DFT results

compound; symmetry; case; functional; volume [Å³ per atom]
Co2AgAl; P4/mmm, No. 123; -; MACE-MPA-0 (machine-learned potential); 13.2
Sn3GeO8; Pmmm, No. 47; ε_biax = -1% in the (010) plane; PET-OMat-S+D3(BJ) (machine-learned potential); 11.6
CuAlSiO4; I-4, No. 82; -; SevenNet-0+D3(BJ) (machine-learned potential); 12.0
Pt6TeSe7; Cm; -; rVV10; 21.7